Simulation summary

* ZnNiPt2O6 [Cmmm]: r2SCAN+U hole effective mass along the a axis 1.1 mₑ, c-axis hole effective mass 1.1 mₑ, m_h* along b 1.3 mₑ
* Ba3Ca2Ag2 [C2/m]: r2SCAN magnetization M 0.04 μB per atom
* Li3Mn3CrO8 [C2/m]: r2SCAN+U shifted to the HSE06 gap RI (long-wavelength limit) 2.21, high-frequency dielectric constant 4.89, refractive index at a wavelength of 589 nm 2.40, optical birefringence (λ → ∞) 0.322, refractive-index anisotropy at 589 nm 0.424, energy at which direct absorption first reaches 1 per micrometre 2.50 eV
* MnGa2O4 [I-4]: r2SCAN+U number of electrons in occupied 2p states per O atom 5.0, O 2p-band center vs. VBM (occupied states) -3.12 eV
* KSi [I4_1/acd]: r2SCAN electron DOS effective mass 0.98 mₑ, effective density of states for electrons at room temperature 2.4e+19 per cm³, E_CB2 − E_CB1 0.00 eV, hole effective mass 1.4 mₑ, m_h* (DOS) 1.1 mₑ, valence-band effective DOS at room temperature 3e+19 per cm³
* SrIrAs2 [R-3m]: r2SCAN ratio of absorption cross-section to particle volume for a small sphere suspended in water at wavelengths of 400 to 700 nm 12 μm²/μm³, ratio of absorption cross-section to particle volume for a small sphere suspended in water at wavelengths of 700 to 1350 nm 11 μm²/μm³
* Cs6PbF8 [R-3]: r2SCAN with spin–orbit coupling valence-band spin-splitting energy 0.00 meV, coefficient α of the SOC-induced valence-band spin splitting 0.00 eV Å, spin-splitting energy ΔE (CB) 0.00 meV, conduction band spin splitting parameter α_c 0.00 eV Å
* Ba2PdAu [P4/mmm]: r2SCAN CIE 1976 lightness 74, CIELAB a* (+ red, − green) 0.00, CIELAB b* -2, chroma in the CIE L*a*b* colour space 2
* CH2ClF [P2_1]: r2SCAN+rVV10 principal component of the electric field gradient at the fluorine site 28.4 ×10²¹ V/m², asymmetry parameter of the electric field gradient at F 0.12
* LaMgAg [P-62m]: r2SCAN principal component of the electric field gradient at the lanthanum site -2.05 ×10²¹ V/m², asymmetry parameter of the electric field gradient at La 0.66, magnitude of the La quadrupole coupling constant 10.2 MHz, highest-frequency La NQR line 2.09 MHz, principal component of the electric field gradient at the magnesium site -0.20 ×10²¹ V/m², asymmetry parameter of the electric field gradient at Mg 0.52
* RbNaPbCl6 [P312]: r2SCAN+rVV10 ⟨q_Bader⟩(Rb) 0.89 e, ⟨q_Bader⟩(Na) 0.88 e, ⟨q_Bader⟩(Pb) 1.79 e, ⟨q_Bader⟩(Cl) -0.59 e
* V6CoRh [Pm-3]: r2SCAN shear modulus 115 GPa, elastic modulus 294 GPa, lateral contraction ratio ν 0.28, volumetric mass density 7.55 g/cm^3, K 222 GPa, universal anisotropic index 0.30